Calculated properties

| Crystal | Symmetry | Case | Functional | Remark | Result |
|---|---|---|---|---|---|
| pristine TiN(100) | - | reaction Ru(dmbd)(CO)3 → Ru(dmbd)(CO)2* + CO* (Ru(dmbd)(CO)3 = tricarbonyl(2,3-dimethylbutadiene)ruthenium) at a full inhibitor layer of butylphosphonic acid (bound by BuPO3H2 → PC4H10O3* + ½ H2; 5.6 per nm²), less one molecule per cell,, 1.78 nm² surface unit cell, gas-phase pressure of 10 Pa | transition-state theory on optB88-vdW//r²SCAN+rVV10 | not checked against measurements; from a constrained structure, not a true saddle; with estimated vibrations | log10 of the reactive sticking probability at 250 °C -44.2 |
| thermal atomic layer deposition of IrSi from sequential Ir(CH2CHCH2)3 and SiH4 pulses on the silicon-terminated IrSi(011) surface (lattice parameters b < a < c) | - | doses: 10 Pa for 2 s then 100 Pa for 10 s, with 5 s purges | a mean-field microkinetic model on RPBE//rev-vdW-DF2 (worse than guessing on published processes) | this model missed its lab check; growth from the precursor alone may be false; the model has no sink for the precursor's carbon, so any that stays limits growth; no growth of IrSi; that may be false, as this functional puts deposition too far uphill; not yet steady | net Ir gain per ALD cycle at a substrate temperature of 100 °C 0.00 atoms/nm²; net Si gain per ALD cycle at a substrate temperature of 100 °C 0.012 atoms/nm² |
| MoSi2 | I4/mmm | Ta migration by the vacancy mechanism, on Mo's site, paired with a vacancy of Mo | optB86b-vdW on r²SCAN geometries | not checked against measurements; a structure wasn't relaxed in its final electronic state; an upper bound; activation energies built on it missed their lab check | migration barrier within the (001) plane 5.98 eV; Em (3D), upper bound 8.91 eV; highest saddle-point energy for solute jumps, relative to the most stable solute–vacancy pair 5.52 eV |
| In2O3 in the amorphous phase | - | In atom (bonded to 5 O; to 6 O without the defect; 2.62 Å from the defect) at an O vacancy holding one H (charge +1; as H on metal; the missing O was bonded to 4 In; nearest metals In at 1.8 Å, In at 2.6 Å, In at 2.6 Å, In at 3.6 Å and In at 3.6 Å) | r2SCAN meta-GGA | not checked against measurements; a learned potential made the glass; includes a lasting rearrangement of the glass; without the cell's charged background, about 0.2 eV higher per unit of positive charge; with the core hole its sign may differ | ΔEB(In 1s, initial state) with respect to the pristine-film In average 0.19 eV; initial-state chemical shift of the In 1s XPS binding energy from the same atom's defect-free value 0.17 eV |
| CHNH2* → NH2* + CH* on the Si-terminated TiSi(210) surface (b < c < a) | - | - | rev-vdW-DF2 | not checked against measurements | surface reaction energy ΔE, each adsorbate in its own cell -0.12 eV |
| a-InGaZnO (In:Ga:Zn = 3:2:1) | - | 102 O atoms, quenched, defect-free, sample ID 1 | r2SCAN meta-GGA | not checked against measurements; a learned potential made the glass | average initial-state chemical shift in O 1s binding energy for the 8 atoms coordinated to 3 In and 1 Zn, with respect to the mean over all oxygen atoms -0.04 eV; initial-state ΔBE(O 1s), avg. of the 3 atoms bonded to 4 In vs. avg. of all O -0.36 eV; average initial-state chemical shift in O 1s binding energy for the 6 atoms coordinated to 1 In and 2 Ga, with respect to the mean over all oxygen atoms 0.05 eV; avg. O 1s ΔBE vs. overall mean (initial state, 5 sites bonded to 1 In + 2 Ga + 1 Zn) 0.49 eV; avg. O 1s ΔBE vs. overall mean (initial state, 10 sites bonded to 1 In + 1 Ga + 1 Zn) -0.22 eV; avg. O 1s ΔBE vs. overall mean (initial state, 4 sites bonded to 1 In + 1 Ga + 2 Zn) 0.12 eV |
| reaction cyclo[CH2CH2CH2CHCHCH]* → chd* + H* on Al-terminated Al3Ti(110) | - | chd: 1,3-cyclohexadiene | optB88-vdW//rev-vdW-DF2 | not checked against measurements | surface reaction energy ΔE, each adsorbate in its own cell 0.66 eV |
| Cu(111) (clean surface) | - | reaction [I]* + HfCl4 → Cl* + [I]HfCl3 at a full inhibitor layer of iodoethane (bound by EtI → C2H5* + I*; 2.7 per nm²), supercell area of 1.48 nm² | optB88-vdW//r²SCAN+rVV10 | not checked against measurements | ΔEr for non-interacting reactants going to non-interacting products 0.97 eV |
| amorphous InGaZnO4 with 6.9 OH per nm² | - | F atom (in ClF; bonded to Cl; accepting an H bond from O) of reacted ClF3 (split into ClF2O (with O from the slab, on In) and F (on In)), coverage 0.86 per nm² | r²SCAN+rVV10 | one small patch, and a learned potential made the glass; the surface is metastable, as it has a lower form; other products may be lower | bonded F–Cl distance 1.79 Å; H-to-acceptor distance in the hydrogen bond received from oxygen 1.88 Å; height along the surface normal, measured from the adsorbate-free slab's topmost heavy atom 0.9 Å |
| dissociative electron attachment to gas-phase PtOBr yielding PtO⁻ + Br | - | - | B2GP-PLYP-D3(BJ)//ωB97X-D3(BJ) | not checked against measurements; a ground state's spin is unsure | Eth (thermochemical, 0 K) 0.56 eV |
| Ru(0001) (clean surface) | - | reaction MoO2Br2 → MoOBr2* + O*, 1.01 nm² surface unit cell, gas-phase pressure of 10 Pa | transition-state theory on optB88-vdW//r²SCAN+rVV10 | r2SCAN+rVV10 missed its lab check on sticking probabilities; a higher saddle may lie on the way; a lower path may exist; a structure isn't fully relaxed; the adsorbed molecule has a nearly broken bond; with estimated vibrations | log10 of the first-order rate constant for reaction of the adsorbed species, in s⁻¹, at 250 °C -0.4 |
| H adatom on Ir(211) precovered with 3.7 O atoms per nm² | - | A = 1.09 nm² | rev-vdW-DF2 | this method missed its lab check on clean surfaces | formation energy w.r.t. H2 gas -0.45 eV; change in adsorbate binding energy from the clean surface (positive = weakened, negative = strengthened) 0.32 eV |